First-principles data

(110) C1 Cr2 N1 Nb2 surface [P4mm], 4.3 Å thick layer by PBEsol (remark: doubtful) => density of states within about 0.2 eV of the Fermi level 0.582 states/eV per atom